{"compound": "otherwise H-covered Si(001)-2×1", "system": "band of the bend of GeH bonded to Cl and two Si (the higher in wavenumber of 2 such; one mode per cell) at the reacting site before the step Cl* + H* → HCl(g) (with one atom from each of two neighbouring top atoms that aren't dimerised (GeH-Cl and GeH-H); each site atom also has an outer H), 2.4 nm² cell", "method": "r2SCAN+rVV10", "ν̃_harm [cm-1]": 707, "harmonic frequency with H replaced by D [cm-1]": 507}